Simulation summary

rVV10+SOC gives CdZn$_{2}$O$_{3}$ (P3m1, #156) a computed band gap of 0.00 eV.
vdW-DF2 predicts that PtRuAl2 (Fm-3m) has an enthalpy of formation of -0.84 eV per atom.
optPBE-vdW predicts that Ti$_{3}$Se$_{4}$Te$_{2}$ (P3m1, #156) has an average DOS within approximately ±0.2 eV of the Fermi level of 0.412 states/eV per atom.
HSE06 predicts that Ba$_{2}$TiPbO$_{6}$ (Amm2, #38) has a crystallographic density D$_{x}$ of 7.193 g/cm3, a mean distance to the closest neighbouring atom of 2.122 Å, an a-axis length of 8.126 Å, a cell length b of 5.930 Å, a c lattice constant of 5.995 Å and an average of the 6 shortest interatomic distances from the Pb site of 2.129 Å.
PBEsol predicts that Zn$_{3}$GaAlSe$_{6}$ (R3m, #160) has a second-order elastic constant C$_{44}$ of 18.37 GPa, a VRH Poisson's ratio of 0.326, a longitudinal sound speed in the polycrystalline material of 4.108 km/s, a transverse wave speed c$_{T}$ in a polycrystalline solid of 2.086 km/s and a Debye temperature from elastic constants of 247.2 K.
PET-OMat-S (machine-learned potential) predicts that AuAlS$_{2}$ (C2/c, #15) ((001) biaxial strain, ε = +1.5%) has a V/N of 19.7 Å³/atom.
MACE-MPA-0 (machine-learned potential) predicts that Zr2PdAu3 (P4mm) has a V/N of 18.8 Å³/atom.
LDA gives Ba$_{2}$HfPtO$_{6}$ (Fm$\bar{3}$m, #225) a frequency of the lowest Γ-point optical mode (negative values denote imaginary frequencies) of 124.9 1/cm.